DFT results

Al₃InSbAs₃ in P3m1, +3% biaxial strain in the (10-10) plane
functional: r²SCAN
remark: without LO-TO splitting
highest zone-center phonon: 352 cm-1

Pt2CoAl3 in P4/mmm, -1.5% uniaxial strain along [110]
functional: r²SCAN
remark: without LO-TO splitting
highest zone-center phonon: 364 cm-1